{"compound": "gallium arsenide (GaAs)", "system": "chromium replacing gallium, charge -1, spin 2, about Cs symmetry, nucleus: Cr with 4 As at 2.48 to 2.51 Å, part of the defect and with the most spin", "method": "r2SCAN on HSE06 geometries", "remark": "not checked against measurements; rough, as it's sensitive to the k-mesh", "CQ(⁵³Cr) [MHz]": 18.2}